Computed values

formula	symmetry	case	functional	remark	result
hexagonal indium(III) nitride	-	fluorine substituting for nitrogen	r2SCAN	-	Q_Bader(F), q = +2 -0.83 e
B-Ta2O5	C2/c	interstitial F	r2SCAN	the guest may have taken a host atom's site	Q_Bader(F), q = +3 -0.73 e; Q_Bader(F), q = +2 -0.73 e; Q_Bader(F), q = +1 -0.73 e